{"formula": "4H-silicon carbide", "case": "substitutional aluminum on the silicon site paired with silicon on the carbon site (Al_Si–Si_C), on the quasi-cubic site of C and the quasi-cubic site of Si, net spin 0 μB at charge +1 and 1 μB at charge 0", "xc": "HISS", "remark": "such values missed their lab check", "vertical emission energy for radiative electron capture at charge state +1 [eV]": 2.25, "vertical electron photoionization energy of the defect in charge state 0 [eV]": 3.34, "classical (Franck-Condon) emission energy for radiative hole capture at charge 0 [eV]": 0.34, "E_opt (vertical), hole photoionization to the valence band from charge +1 [eV]": 1.43}
{"formula": "hexagonal La2O3", "sg": "P-3m1", "case": "Ge on La's site, net spin 1 μB at charge 0 and 0 μB at charge -1, in a metastable form at charge -1", "xc": "r2SCAN meta-GGA", "remark": "one charge is never the lowest (negative U); the host also self-traps holes; such energies were too low in their lab check", "classical (Franck-Condon) emission energy for radiative hole capture at charge -1 [eV]": 0.64, "E_opt (vertical), hole photoionization to the valence band from charge 0 [eV]": 3.78}
{"formula": "alpha-quartz silicon dioxide", "case": "substitutional boron on the silicon site paired with substitutional germanium on the silicon site (B_Si–Ge_Si), net spin 1 μB at charge 0 and 0 μB at charge -1", "xc": "HISS", "remark": "such values missed their lab check", "vertical emission energy for radiative electron capture at charge state 0 [eV]": 3.86, "vertical electron photoionization energy of the defect in charge state -1 [eV]": 7.91, "classical (Franck-Condon) emission energy for radiative hole capture at charge -1 [eV]": 1.06, "E_opt (vertical), hole photoionization to the valence band from charge 0 [eV]": 5.11}
{"formula": "sphalerite-type cadmium telluride", "case": "substitutional ruthenium on the cadmium site (Ru_Cd), net spin 4 μB at charge 0 and 3 μB at charge -1", "xc": "DD-r²SCAN", "remark": "such values missed their lab check", "vertical emission energy for radiative electron capture at charge state 0 [eV]": 0.38, "vertical electron photoionization energy of the defect in charge state -1 [eV]": 0.65, "classical (Franck-Condon) emission energy for radiative hole capture at charge -1 [eV]": 1.15, "E_opt (vertical), hole photoionization to the valence band from charge 0 [eV]": 1.42}
{"formula": "ordered Hf0.5Zr0.5O2", "sg": "Pc", "case": "oxygen monovacancy paired with hydrogen in an interstitial position (V_O–H_i), on the O site with 1 Hf + 2 Zr neighbours at a mean 2.11 Å, net spin 0 μB at charge +1 and 1 μB at charge 0", "xc": "DD-r²SCAN", "remark": "one charge is never the lowest (negative U); the host also self-traps holes; such values missed their lab check", "classical (Franck-Condon) emission energy for radiative hole capture at charge 0 [eV]": 4.37, "E_opt (vertical), hole photoionization to the valence band from charge +1 [eV]": 6.17}
{"formula": "wurtzite aluminum nitride", "case": "oxygen in an interstitial position (O_i), net spin 1 μB at charge +1 and 0 μB at charge 0", "xc": "r2SCAN meta-GGA", "remark": "the same atoms are lower as another defect; such energies were too low in their lab check", "vertical emission energy for radiative electron capture at charge state +1 [eV]": 3.08, "E_opt (vertical), hole photoionization to the valence band from charge +1 [eV]": 1.82}
{"formula": "diamond (carbon)", "case": "cobalt at a substitutional site (Co_C), net spin 2 μB at charge -1 and 3 μB at charge -2", "xc": "HISS", "remark": "such values missed their lab check", "vertical emission energy for radiative electron capture at charge state -1 [eV]": 0.96, "vertical electron photoionization energy of the defect in charge state -2 [eV]": 1.45, "classical (Franck-Condon) emission energy for radiative hole capture at charge -2 [eV]": 4.57, "E_opt (vertical), hole photoionization to the valence band from charge -1 [eV]": 5.06}
{"formula": "wurtzite gallium(III) nitride", "case": "substitutional calcium on the gallium site paired with substitutional phosphorus on the nitrogen site (Ca_Ga–P_N), net spin 0 μB at charge +1 and 1 μB at charge 0, in a metastable form at charge 0", "xc": "HISS", "remark": "a lower electronic state was found; such values missed their lab check", "vertical emission energy for radiative electron capture at charge state +1 [eV]": 0.07, "E_opt (vertical), hole photoionization to the valence band from charge +1 [eV]": 3.99}
{"formula": "alpha-aluminum oxide", "sg": "R-3c", "case": "substitutional technetium on the aluminum site (Tc_Al), net spin 2 μB at charge 0 and 1 μB at charge -1", "xc": "r2SCAN meta-GGA", "remark": "such energies were too low in their lab check", "vertical emission energy for radiative electron capture at charge state 0 [eV]": 1.32, "vertical electron photoionization energy of the defect in charge state -1 [eV]": 3.41, "classical (Franck-Condon) emission energy for radiative hole capture at charge -1 [eV]": 3.74, "E_opt (vertical), hole photoionization to the valence band from charge 0 [eV]": 5.83}
{"formula": "anatase (titania)", "case": "substitutional cobalt on the titanium site (Co_Ti), net spin 3 μB at charge +2 and 2 μB at charge +1, in a metastable form at charge +2", "xc": "DD-r²SCAN", "remark": "the same atoms are lower as another defect; such values missed their lab check", "vertical emission energy for radiative electron capture at charge state +2 [eV]": 2.12}
{"formula": "m-hafnia", "case": "substitutional tantalum on the hafnium site paired with hydrogen in an interstitial position (Ta_Hf–H_i), net spin 0 μB at charge 0 and 1 μB at charge -1", "xc": "HSE06 hybrid DFT", "remark": "the host also self-traps holes; such energies were too low in their lab check", "classical (Franck-Condon) emission energy for radiative hole capture at charge -1 [eV]": 4.10}
{"formula": "monoclinic zirconium dioxide", "sg": "P2_1/c", "case": "interstitial zirconium (Zr_i), net spin 1 μB at charge +1 and 0 μB at charge 0", "xc": "DD-r²SCAN", "remark": "the host also self-traps holes; such values missed their lab check", "classical (Franck-Condon) emission energy for radiative hole capture at charge 0 [eV]": 4.41, "E_opt (vertical), hole photoionization to the valence band from charge +1 [eV]": 5.67}
{"formula": "B4 zinc(II) oxide", "case": "substitutional chromium on the zinc site (Cr_Zn), net spin 2 μB at charge +2 and 3 μB at charge +1", "xc": "DD-r²SCAN", "remark": "such values missed their lab check", "vertical emission energy for radiative electron capture at charge state +2 [eV]": 0.31, "vertical electron photoionization energy of the defect in charge state +1 [eV]": 3.00, "classical (Franck-Condon) emission energy for radiative hole capture at charge +1 [eV]": 0.35, "E_opt (vertical), hole photoionization to the valence band from charge +2 [eV]": 3.04}
{"formula": "β-silicon nitride", "case": "substitutional carbon on the silicon site paired with substitutional carbon on the silicon site (C_Si–C_Si), net spin 0 μB at charge 0 and 1 μB at charge -1, in a metastable form at charge -1", "xc": "HISS", "remark": "one charge is never the lowest (negative U); the pair isn't bound at some charges; such values missed their lab check", "vertical emission energy for radiative electron capture at charge state 0 [eV]": 1.53, "vertical electron photoionization energy of the defect in charge state -1 [eV]": 3.57, "classical (Franck-Condon) emission energy for radiative hole capture at charge -1 [eV]": 3.05, "E_opt (vertical), hole photoionization to the valence band from charge 0 [eV]": 5.09}
{"formula": "bixbyite In2O3", "sg": "Ia-3", "case": "Mg on In's site next to a vacancy of O, on the In site with 6 O neighbours at a mean 2.19 Å, net spin 1 μB at charge +2 and 0 μB at charge +1, in a metastable form at charge +1", "xc": "HISS", "remark": "such values missed their lab check", "vertical emission energy for radiative electron capture at charge state +2 [eV]": 1.31}
{"formula": "InGaZnO4 (IGZO)", "sg": "P2/m", "case": "zinc on the gallium site paired with a gallium monovacancy (Zn_Ga–V_Ga), with its cations ordered, net spin 0 μB at charge -2 and 1 μB at charge -3, in a metastable form at charge -2", "xc": "HISS", "remark": "one charge is never the lowest (negative U); may be a broken-symmetry spin state; a lower electronic state was found; the pair isn't bound at some charges; such values missed their lab check", "vertical emission energy for radiative electron capture at charge state -2 [eV]": 0.50, "vertical electron photoionization energy of the defect in charge state -3 [eV]": 3.15, "classical (Franck-Condon) emission energy for radiative hole capture at charge -3 [eV]": 0.89, "E_opt (vertical), hole photoionization to the valence band from charge -2 [eV]": 3.54}
{"formula": "zinc-blende gallium(III) arsenide", "case": "substitutional copper on the gallium site (Cu_Ga), net spin 2 μB at charge 0 and 1 μB at charge -1", "xc": "HISS", "remark": "such values missed their lab check", "vertical emission energy for radiative electron capture at charge state 0 [eV]": 1.38, "vertical electron photoionization energy of the defect in charge state -1 [eV]": 1.57, "classical (Franck-Condon) emission energy for radiative hole capture at charge -1 [eV]": 0.14, "E_opt (vertical), hole photoionization to the valence band from charge 0 [eV]": 0.34}
{"formula": "diamond cubic silicon", "sg": "Fd-3m", "case": "zinc at a substitutional site paired with sodium in an interstitial position (Zn_Si–Na_i), net spin 1 μB at charge 0 and 0 μB at charge -1", "xc": "HSE06 hybrid DFT", "remark": "such energies were too low in their lab check", "vertical emission energy for radiative electron capture at charge state 0 [eV]": 0.63, "E_opt (vertical), hole photoionization to the valence band from charge 0 [eV]": 0.51}
{"formula": "periclase (magnesia)", "case": "substitutional silver on the magnesium site (Ag_Mg), net spin 2 μB at charge +1 and 1 μB at charge 0", "xc": "r2SCAN meta-GGA", "remark": "such energies were too low in their lab check", "vertical emission energy for radiative electron capture at charge state +1 [eV]": 3.44, "vertical electron photoionization energy of the defect in charge state 0 [eV]": 5.52, "classical (Franck-Condon) emission energy for radiative hole capture at charge 0 [eV]": 0.18, "E_opt (vertical), hole photoionization to the valence band from charge +1 [eV]": 2.25}
{"formula": "beta-Ga2O3", "sg": "C2/m", "case": "interstitial H next to interstitial O, net spin 1 μB at charge 0 and 0 μB at charge -1, in a metastable form at charge -1", "xc": "DD-r²SCAN", "remark": "one charge is never the lowest (negative U); such values missed their lab check", "vertical emission energy for radiative electron capture at charge state 0 [eV]": 0.13, "vertical electron photoionization energy of the defect in charge state -1 [eV]": 4.23}
{"formula": "rutile germania", "sg": "P4_2/mnm", "case": "substitutional vanadium on the germanium site, net spin 0 μB at charge +1 and 1 μB at charge 0", "xc": "r2SCAN meta-GGA", "remark": "such energies were too low in their lab check", "vertical emission energy for radiative electron capture at charge state +1 [eV]": 1.35, "E_opt (vertical), hole photoionization to the valence band from charge +1 [eV]": 1.16}
{"formula": "zinc-blende indium(III) phosphide", "case": "substitutional manganese on the indium site (Mn_In), net spin 4 μB at charge 0 and 5 μB at charge -1", "xc": "r2SCAN meta-GGA", "remark": "depends on the cell's size; such energies were too low in their lab check", "vertical emission energy for radiative electron capture at charge state 0 [eV]": 0.76, "vertical electron photoionization energy of the defect in charge state -1 [eV]": 0.90, "classical (Franck-Condon) emission energy for radiative hole capture at charge -1 [eV]": 0.13, "E_opt (vertical), hole photoionization to the valence band from charge 0 [eV]": 0.27}
{"formula": "c-boron nitride", "case": "boron on the nitrogen site (B_N), net spin 0 μB at charge +4 and 1 μB at charge +3", "xc": "HISS", "remark": "one charge is never the lowest (negative U); an unsure charge correction; such values missed their lab check", "vertical emission energy for radiative electron capture at charge state +4 [eV]": 3.64, "E_opt (vertical), hole photoionization to the valence band from charge +4 [eV]": 3.01}